Simulation summary

## indium gallium zinc oxide (#10), phosphorus dopant on an oxygen site, Ga and Zn ordered in rows, charge +2, spin 1/2, on the O site with 2 Ga and 2 Zn at a mean 2.03 Å, about C1 symmetry, nucleus: O with 1 Ga at 1.97 Å and 3 In at 2.18 to 2.38 Å, 2.73 Å from the atom with the most spin
PBEsol on HSE06 geometries results
remark: this charge is never the stable one
isotropic ¹⁷O hyperfine coupling a: -9.69 MHz
axial ¹⁷O hyperfine coupling b (A∥ = a + 2b): -8.93 MHz
quadrupole coupling eQVzz/h of ¹⁷O: -1.75 MHz
net spin on the atom (in its Voronoi cell): 0.056 electrons

## monoclinic hafnium dioxide (#14), manganese dopant on a hafnium site, charge +2, spin 5/2, about C1 symmetry, nucleus: O with 3 Hf at 2.14 to 2.20 Å, 2.92 Å from the atom with the most spin
r2SCAN on HSE06 geometries results
remark: in a test radical the isotropic part was over 25% off the all-electron value
isotropic ¹⁷O hyperfine coupling a: -17.6 MHz
axial ¹⁷O hyperfine coupling b (A∥ = a + 2b): -21.6 MHz

## quartz (silicon dioxide) (#154), pair made of a zirconium dopant on a silicon site and a silicon vacancy defect, charge -1, spin 1/2, about C1 symmetry, nucleus: O with 1 O at 1.32 Å and 1 Si at 1.71 Å, 1.32 Å from the atom with the most spin
r2SCAN on HSE06 geometries results
remark: in a test radical the isotropic part was over 25% off the all-electron value
isotropic ¹⁷O hyperfine coupling a: -42.5 MHz
axial ¹⁷O hyperfine coupling b (A∥ = a + 2b): -55.8 MHz

## anatase titania (#141), nitrogen dopant on an oxygen site, charge 0, spin 1/2, about C2v symmetry, nucleus: O with 3 Ti at 1.92 to 2.00 Å, 4.07 Å from the atom with the most spin
PBEsol on HSE06 geometries results
remark: this charge is never the stable one
isotropic ¹⁷O hyperfine coupling a: 1.13 MHz
axial ¹⁷O hyperfine coupling b (A∥ = a + 2b): -0.04 MHz
quadrupole coupling eQVzz/h of ¹⁷O: -0.92 MHz
net spin on the atom (in its Voronoi cell): -0.001 electrons

## hexagonal La2O3 (P-3m1), interstitial O, charge +1, spin 1/2, about Ci symmetry, nucleus: O with 4 La at 2.38 to 2.41 Å and 1 O at 2.60 Å, 2.6 Å from the atom with the most spin, mean of 2 alike
r2SCAN on HSE06 geometries results
remark: this charge is never the stable one; in a test radical the isotropic part was over 25% off the all-electron value
isotropic ¹⁷O hyperfine coupling a: -7.13 MHz
axial ¹⁷O hyperfine coupling b (A∥ = a + 2b): -7.78 MHz

## α-aluminium oxide (#167), pair made of a chlorine dopant on an oxygen site and an aluminum vacancy defect, charge -1, spin 1/2, about C1 symmetry, nucleus: O with 3 Al at 1.88 to 1.95 Å, with the most spin
DD-PBE0 on HSE06 geometries results
isotropic ¹⁷O hyperfine coupling a: -64.8 MHz
axial ¹⁷O hyperfine coupling b (A∥ = a + 2b): -126 MHz
quadrupole coupling eQVzz/h of ¹⁷O: -13.4 MHz
net spin on the atom (in its Voronoi cell): 0.805 electrons

## HfZrO4 (Pc), vacancy of O next to a vacancy of Zr, polar orthorhombic phase, Hf and Zr in alternate (001) planes, charge -3, spin 1/2, on the O site with 1 Hf and 2 Zr at a mean 2.11 Å, about C1 symmetry, nucleus: O with 2 Hf at 2.13 to 2.22 Å and 2 Zr at 2.13 to 2.26 Å, 5.59 Å from the atom with the most spin
PBEsol on HSE06 geometries results
isotropic ¹⁷O hyperfine coupling a: -13.9 MHz
axial ¹⁷O hyperfine coupling b (A∥ = a + 2b): -0.99 MHz
quadrupole coupling eQVzz/h of ¹⁷O: -1.41 MHz
net spin on the atom (in its Voronoi cell): 0.011 electrons

## alpha-quartz GeO2 (P3121), F on O's site, charge 0, spin 1/2, about C1 symmetry, nucleus: O with 2 Ge at 1.73 to 1.76 Å, 3.42 Å from the atom with the most spin
HSE06 results
remark: this charge is never the stable one
isotropic ¹⁷O hyperfine coupling a: -15.8 MHz
axial ¹⁷O hyperfine coupling b (A∥ = a + 2b): -0.87 MHz
quadrupole coupling eQVzz/h of ¹⁷O: -7.70 MHz
field-gradient asymmetry η: 0.67
net spin on the atom (in its Voronoi cell): 0.014 electrons
net s spin on the atom (in its PAW sphere): 0.002 electrons